Computed values

Within the mean of r2SCAN and BEEF-vdW, atomic oxygen on the Ir monolayer supported on Rh(111) at a strain of +2% is found to have a O adsorption energy at 1/4 ML of -1.73 eV and an energy of swapping the top two layers under oxygen of -0.24 eV/atom.
Within DFT-r2SCAN, a Σ11 CSL boundary in Mo with a (332) boundary plane is found to have a boundary energy of 1.94 J/m², an excess volume of 0.236 Å and a specific resistance of 0.856 fΩ m².
Within r2SCAN (VASP, free layers: 2, k points: 16, layers: 4), atomic oxygen on the Ir monolayer supported on Pt(111) at a strain of -3% is found to have a O adsorption energy at 1/4 ML of -2.19 eV and a O adsorption energy from 1/4 to 1/2 ML of -1.52 eV.
Within DFT-r2SCAN, the Ru(101̄3) GB with O_i at site 1 and O_i at site 3 is found to have a segregation energy per defect of -1.71 eV, a boundary energy of -1.66 J/m², an excess volume of 0.889 Å and a specific resistance of 0.842 fΩ m².